Computed values

Si-Mg-B-Al-O-N glass (cation ratio Si:Mg:B:Al = 61:18:12:9, N/(N+O) = 0.38) was studied in r2SCAN+rVV10 (remark: a learned potential made the glass), where its mean bond length equals 1.753 Å and its formation energy equals -2.173 eV/atom. Within r2SCAN+rVV10, amorphous Zr69Si26Hf5 oxide (remark: a learned potential made the glass; this method failed its lab check; its conductivities tend to be low) is found to have a Allen-Feldman thermal conductivity (100 K) of 0.434 W/(m K), a Allen-Feldman thermal conductivity (150 K) of 0.609 W/(m K), a Allen-Feldman thermal conductivity (200 K) of 0.733 W/(m K), a Allen-Feldman thermal conductivity (250 K) of 0.822 W/(m K), a Allen-Feldman thermal conductivity (400 K) of 0.965 W/(m K) and a Allen-Feldman thermal conductivity (500 K) of 1.01 W/(m K).